DFT results

(111) surface of silicon with one H atop every top-layer Si atom, etch step (*Si)SiH(OH)2 + H2O(g) → *SiH + SiH(OH)3(g) (H2O breaking the last Si-Si back bond), 1.15 nm² surface cell by HSE06-D3(BJ)//r2SCAN+rVV10 (remark: r2SCAN+rVV10 missed its lab check on barriers) → ΔE‡ relative to the adsorbed state 1.29 eV, transition-state energy relative to the separated reactants 0.88 eV, energy barrier of the back reaction from the adsorbed products 1.83 eV
silanol-terminated SiO₂(101) in the α-cristobalite structure, αOH = 4.9 OH/nm² (single silanols only), reaction O-AlMe(OiPr)* + H → O-Al(OiPr)* + CH4 (ligand's removal by a hydrogen atom; following O-H* + AlMe2(OiPr) → O-AlMe(OiPr)* + CH4; the grafted Al is bonded to one O and one OH of the surface), 1.63 nm² surface cell by ωB97M-V//r2SCAN+rVV10 (remark: not checked against measurements) → transition-state energy relative to the adsorbed state 0.94 eV, transition-state energy relative to the separated reactants 1.06 eV, reverse barrier height with respect to the products in their adsorbed state 1.95 eV, energetic span of the reaction path, desorption included (largest rise from any state to a later one) 1.06 eV